formula; space group; system; theory; remark; result
TiSi4C5; I-4; -; GGA-PBEsol; -; long-wavelength refractive index (mean over directions) 3.143
Ir2CuPtAl4; C222; -; r²SCAN-L; -; calculated band gap 0.0 eV
AuZr2Hf; P4/mmm; -; GGA-PBEsol; without LO-TO splitting; highest zone-center phonon 175 cm⁻¹
TlPF6; R-3m; +1.6% biaxial strain in the (0001) plane; DFT-LDA; -; "energy relative to the unstrained cell 1.146 meV/atom; mean in-plane stress, positive in tension 0.981 GPa"
Ag2Cs3Br; P4/mmm; -; r2SCAN meta-GGA; -; lowest optical phonon at the zone centre (negative if imaginary) 29.08 cm⁻¹
BaSiF6; R-3m; uniaxial [0001] strain of +1%; PET-MAD-S 1.6 (machine-learned potential); without LO-TO splitting; highest zone-center phonon 703 cm⁻¹
HgB2C8As8; P-3m1; -; r²SCAN+D3(BJ); -; lowest optical phonon at the zone centre (negative if imaginary) -31.61 cm⁻¹
theta-TaN; P-6m2; under biaxial strain of -0.75% in the (10-10) plane; HSE06 hybrid DFT; -; "energy relative to the unstrained cell 3.323 meV/atom; mean in-plane stress, positive in tension -6.654 GPa"
ZnCaOTe; P6_3mc; -; GGA-PBEsol; -; volume 21 Å³ per atom
ordered Hf0.25Zr0.75Zn; Im-3m; -; DFT-LDA; -; volume 17 Å³ per atom
Co3IrNb2; R-3m; -; r2SCAN meta-GGA; -; volume 13 Å³ per atom
Zn2AsN3; Cmc2_1; -; GGA-PBEsol; -; volume 11 Å³ per atom